cubic RhPtSi [F-43m] | PBEsol+DMFT | long-time d-shell moment in the paramagnet (maximum over sites): 0.030 μ_B | max. d-shell μ_inst: 1.160 μ_B
tetragonal MoIr₂Co [I4/mmm], (100) facet, 5.7 Å thin film | PBEsol+DMFT | long-time d-shell moment in the paramagnet (maximum over sites): 1.393 μ_B | max. d-shell μ_inst: 1.822 μ_B | quasiparticle mass enhancement: 2.321
tetragonal RhCo₂Ni [P4mm] | PBEsol+DMFT | long-time d-shell moment in the paramagnet (maximum over sites): 1.062 μ_B | max. d-shell μ_inst: 1.708 μ_B | quasiparticle mass enhancement: 2.417
LaCoPdP₂, thin film exposing the (110) face, ~8 Å thick ({100} of the parent tetragonal lattice), outermost Co replaced by Fe | PBEsol+DMFT | long-time d-shell moment in the paramagnet (maximum over sites): 1.620 μ_B | max. d-shell μ_inst: 2.210 μ_B | quasiparticle mass enhancement: 2.309
cubic NiSn₂ [Fm-3m] | PBEsol+DMFT | long-time d-shell moment in the paramagnet (maximum over sites): 0.036 μ_B | max. d-shell μ_inst: 0.954 μ_B
tetragonal GdMnSi [P4/nmm], antimony at the silicon position, 1/8 substitution | PBEsol+DMFT | long-time d-shell moment in the paramagnet (maximum over sites): 2.215 μ_B | max. d-shell μ_inst: 2.777 μ_B
tetragonal FePt₂Ni [P4mm], aluminum at the iron position, 1/8 substitution | PBEsol+DMFT | long-time d-shell moment in the paramagnet (maximum over sites): 2.638 μ_B | max. d-shell μ_inst: 2.840 μ_B
tetragonal PdBr₂ [P4₂/mnm], selenium at the bromine position, 12.5% Se-doped | PBEsol+DMFT | long-time d-shell moment in the paramagnet (maximum over sites): 0.190 μ_B | max. d-shell μ_inst: 0.984 μ_B